DFT results

Formula, System, Theory, Remark, Result
"substitutional nitrogen (N_O) near the interface in an amorphous Al₂O₃-on-InGaZnO₄ stack, both layers amorphous", 2.7 Å into the amorphous InGaZnO4 from interface 2, r2SCAN, one site in one model; a metastable level in HSE06; the glass itself may hold the carrier; includes a wider rearrangement of the stack; the same calculation in HSE06 missed its lab check, thermodynamic transition level ε(+2/+1) relative to the valence band maximum of amorphous InGaZnO₄ 1.24 eV; thermodynamic transition level ε(+1/0) relative to the valence band maximum of amorphous InGaZnO₄ 1.48 eV; thermodynamic transition level ε(0/-1) relative to the valence band maximum of amorphous InGaZnO₄ 0.55 eV
"near-interfacial V_O defect with one N atom added, a-SiO₂ on a-InGaZnO₄", 1.3 Å into the amorphous InGaZnO4 from interface 1, r2SCAN, one site in one model; the glass itself may hold the carrier; the passivant doesn't stay bonded at the defect; includes a wider rearrangement of the stack; the same calculation in HSE06 missed its lab check, thermodynamic transition level ε(+3/0) relative to the valence band maximum of amorphous InGaZnO₄ 0.74 eV
an O vacancy with added H near the interface of amorphous HfO2 on amorphous InGaZnO4, 5.7 Å into the amorphous HfO2 from interface 1, HSE06, one site in one model; one charge is only metastable; the passivant doesn't stay bonded at the defect; includes a wider rearrangement of the stack; this method missed its lab check, thermodynamic transition level ε(+3/+2) relative to the valence band maximum of amorphous InGaZnO₄ 5.88 eV; thermodynamic transition level ε(+3/+1) relative to the valence band maximum of amorphous InGaZnO₄ 3.56 eV